formula, method, remark, log10 k_uni (s⁻¹) in the high-pressure limit at 200 °C, log10 k_uni (s⁻¹) in the high-pressure limit at 300 °C, log10 k_uni (s⁻¹) in the high-pressure limit at 400 °C
the gas-phase reaction Ga(OiPr) → Ga(OH) + propene, transition-state theory on r²SCAN-D4//PBE0-D3(BJ), not checked against measurements, -13.4, -8.6, -5.2
gas-phase reaction HfCl3(O2CH) → HfHCl3 + CO2, transition-state theory on CCSD(T)//PBE0-D3(BJ), not checked against measurements, -7.6, -3.9, -1.3
gas-phase reaction ZnMe(OEt) → ZnMe(OH) + C2H4, transition-state theory on ωB97M-V//PBE0-D3(BJ), not checked against measurements, -14.7, -9.8, -6.3
gas-phase reaction GaH2(OiPr) → GaH3 + Me2CO, transition-state theory on r²SCAN-D4//PBE0-D3(BJ), not checked against measurements; the saddle lies below the separated products, 2.2, 4.1, 5.5
the gas-phase reaction HfCp(OiPr)3 → HfCpH(OiPr)2 + Me2CO, transition-state theory on r²SCAN-D4//PBE0-D3(BJ), not checked against measurements; the saddle lies below the separated products, -8.3, -4.4, -1.7
gas-phase reaction AlH2(NEt2) → AlH + HNEt2, transition-state theory on ωB97M-V//PBE0-D3(BJ), not checked against measurements; the program warned about an electronic state, -18.2, -12.6, -8.7
gas-phase reaction SbH2(NCO) → SbH + HNCO, transition-state theory on ωB97M-V//PBE0-D3(BJ), not checked against measurements; the products need a change of spin, -9.4, -5.3, -2.5
the gas-phase reaction W(O)HCl3 → WOCl2 + HCl, transition-state theory on PBE0-D3(BJ), not checked against measurements; the products need a change of spin, -6.2, -2.6, -0.1
the gas-phase reaction GeH3(tBu) → GeH4 + Me2C=CH2, transition-state theory on ωB97M-V//PBE0-D3(BJ), not checked against measurements, -30.7, -23.0, -17.5
gas-phase reaction AlCl2(NiPr2) → AlCl2(NHiPr) + propene, transition-state theory on ωB97M(2)//PBE0-D3(BJ), not checked against measurements, -19.4, -13.6, -9.6
gas-phase reaction SnH3Cl → SnH2 + HCl, transition-state theory on CCSD(T)//PBE0-D3(BJ), not checked against measurements, -8.3, -4.4, -1.6
gas-phase reaction Mo(O)HBr3 → MoOBr2 + HBr, transition-state theory on ωB97M(2)//ωB97M-V, not checked against measurements; the program warned about an electronic state; the products need a change of spin, 4.8, 6.4, 7.5